Q: What does PBE+D3(BJ) give for a 2D sheet of Sn2MgO3 [Cmc2_1, orthorhombic] (number of layers: 1)?
A: The formation energy is -1.6 eV/atom.

Task: estimate the GGA-PBE result for ordered Sr0.5Ca0.5O [P-6m2, hexagonal] (remark: doubtful: it includes the strain energy of another functional's geometry).
Answer: formation energy -2.7 eV/atom

Q: What does GGA-PBEsol give for WC-type molybdenum mononitride [P-6m2, hexagonal] (remark: doubtful: it includes the strain energy of another functional's geometry)?
A: The formation energy is -0.5 eV/atom.
Experiment gives MoN (phase not stated) a formation enthalpy of -70 kJ/mol, or -0.363 eV/atom.

Q: What does PBE+D3(BJ) give for ordered W0.5Mo0.5SSe [Pm, monoclinic]?
A: The formation energy is -0.8 eV/atom.

Q: What does rev-vdW-DF2 give for a 2D sheet of ZrHf2SSe5 [Cm, monoclinic] (number of layers: 1)?
A: The formation energy is -1.3 eV/atom.

Task: estimate the GGA-PBE result for a 2D sheet of orthorhombic germanium(II) selenide (number of layers: 1) (remark: doubtful: it includes the strain energy of another functional's geometry).
Answer: formation energy -0.2 eV/atom

Task: estimate the DFT-LDA result for TiSn3S4Te2Se2 [C2/m] (remark: doubtful: it includes the strain energy of another functional's geometry).
Answer: formation energy -0.5 eV/atom

Task: estimate the WC result for ordered Cd0.5Zn0.5O [P3m1, trigonal] (remark: doubtful: it includes the strain energy of another functional's geometry).
Answer: formation energy -1.2 eV/atom

Q: What does GGA-PBE give for PbSiGe6 [Amm2, orthorhombic]?
A: The formation energy is 0.1 eV/atom.

Task: estimate the GGA-PBE result for copper indium selenide [R3m, rhombohedral].
Answer: formation energy -0.4 eV/atom
Experiment gives CuInSe2 (I-42d) a formation enthalpy of -200 kJ/mol, or -0.52 eV/atom.

Task: estimate the DFT-LDA result for a 2D sheet of ordered GaTe0.5Se0.5 [P3m1, trigonal] (number of layers: 1).
Answer: formation energy -0.4 eV/atom

Q: What does GGA-PBEsol give for PbGe4C5 [R3m, rhombohedral]?
A: The formation energy is 0.7 eV/atom.